## YTaGe(100) surface in P4/nmm, 8.0 Å thick
HSEsol+SOC results
density of states within about 0.2 eV of the Fermi level: 0.449 states/eV per atom

## Cu3Al(11-20) surface in P3m1, 4.0 Å thick
DFT (r2SCAN) results
density of states within about 0.2 eV of the Fermi level: 0.461 states/eV per atom

## BaIr2Sn2, (010) surface slab, ≈12-Å-thick layer with the outermost Sn substituted by Si, indices in the ordered crystal's lattice basis
SOGGA results
density of states within about 0.2 eV of the Fermi level: 0.453 states/eV per atom

## SrPdZnGa2 in I-4m2, (100) surface, 8.7 Å film
HISS results
remark: doubtful
density of states within about 0.2 eV of the Fermi level: 0.496 states/eV per atom

## Nb5S4 in I4/m, (101) surface, 12.5 Å film
AM05 results
density of states within about 0.2 eV of the Fermi level: 0.593 states/eV per atom

## La5NS4 in I4/mmm
hybrid DFT (HSE06) results
density of states within about 0.2 eV of the Fermi level: 0.357 states/eV per atom

## UPd2Ge2(100) surface in I4/mmm, 4.1 Å thick
DFT (r2SCAN) results
remark: not the ground state
density of states within about 0.2 eV of the Fermi level: 0.793 states/eV per atom
spin polarisation near the Fermi level: 13.95 %
largest spin moment on one atom: 2.731 μB

## Ca4Ag2InGa in R-3m
TASK results
density of states within about 0.2 eV of the Fermi level: 0.543 states/eV per atom

## Ba2SrMg(110) surface in P4mm, 6.0 Å thick
BEEF-vdW results
density of states within about 0.2 eV of the Fermi level: 1.421 states/eV per atom

## MgScAu2 in Fm-3m, (110) surface, 9.3 Å film
HSE12s results
density of states within about 0.2 eV of the Fermi level: 0.458 states/eV per atom

## CaY2O2(100) surface in I4/mmm, 5.8 Å thick
DFT-PBEsol results
remark: doubtful
density of states within about 0.2 eV of the Fermi level: 0.554 states/eV per atom

## Au2AgZn(110) surface in P4/mmm, 4.2 Å thick
DFT (r2SCAN) results
density of states within about 0.2 eV of the Fermi level: 0.234 states/eV per atom